Simulation summary

1. silver aluminum sulfide (AgAlS2) (P3m1), +1% strain along the [11-20] axis, no transverse cell relaxation: AM05 theoretical minimum direct energy gap 1.922 eV; vs experiment: unstrained AgAlS2 (chalcopyrite, I-42d): band gap = 3.13 eV
2. NbCr3C4 (Fmm2): hybrid DFT (HSE06) E_f 0.38 eV per atom
3. InGa5P6 (Pmm2): GFN1-xTB (tight binding) shear modulus (VRH average) 37.00 GPa, Young's modulus E in the Hill approximation 94.67 GPa, νH 0.279, empirically predicted hardness HV 5.587 GPa, polycrystalline longitudinal elastic wave velocity vl 5.548 km/s, vt (polycrystal) 3.070 km/s
4. Cu2GaAlO4 (P-3m1), -0.8% biaxial strain in the (0001) plane: DFT (r2SCAN) (remark: doubtful: two programs disagree under PBEsol) directional harmonic mean hole mass ⟨1/mh*⟩⁻¹ 4.723 m0, direction-averaged in-plane stress σip (positive for tension) -2.778 GPa
5. W3ZrS6Te2 (Imm2), uniaxial [001] strain of +1%: r²SCAN+rVV10 density of states within about 0.4 eV of the Fermi energy 0.366 states/eV per atom
6. lanthanum hexaboride (LaB6) (Pm-3m): hybrid DFT (HSE06) theoretical band gap 0.00 eV
7. ordered CdHf0.5Ti0.5O3 (R3), uniaxial [0001] strain of -1.5%: hybrid DFT (HSE06) theoretical minimum direct energy gap 4.834 eV, strain-induced change in total energy 1.520 meV/atom, axial stress under uniaxial loading (tensile positive) -2.443 GPa
8. Ag4Co (Ibam): PET-OMat-S (machine-learned potential) atomic volume 16.9 Å³ per atom
9. C6H2Cl2O4 (P21/c): rVV10 conduction-band effective mass 3.20 m0
10. ordered Mg0.25Cd0.75S0.5Se0.5 (R3m), (0001) in-plane biaxial strain of +3%, no out-of-plane cell relaxation: DFT (r2SCAN) theoretical band gap 0.65 eV
11. Ir10CuPd (P-6m2), on the lattice of Co10CuPd: DFT (r2SCAN) theoretical band gap 0.00 eV
12. MgHf2Ni4Al (P-3m1): DFT (r2SCAN) atomic volume 14.5 Å³ per atom